- bare Cu(111) versus amorphous SiO2 with 4.1 OH per nm², initial uptake of tetraisopropoxohafnium after the inhibitor bis(dimethylamino)dimethylsilane (100 Pa; a layer with a one-molecule gap in each cell wherever it stays), precursor at 10 Pa: transition-state theory on rev-vdW-DF2//r2SCAN+rVV10 (no better than guessing on published processes) (remark: this method missed its lab check on sticking probabilities; first steps on ideal surfaces, not a film's selectivity; one patch of a glass that a learned potential made; the limits are for a further step that takes 1 s or no time; the slab has a lower form; this approach missed its lab check on selectivity; uptake on Cu(111) may be too high; uptake on SiO2 may be too high) lower limit of log10 of the uptake rate on Cu(111) over that on SiO2 (150 °C) -2.6, lower limit of log10 of the uptake rate on Cu(111) over that on SiO2 (250 °C) -2.4, upper limit of log10 of the uptake rate on Cu(111) over that on SiO2 (150 °C) 0.2, upper limit of log10 of the uptake rate on Cu(111) over that on SiO2 (250 °C) 0.8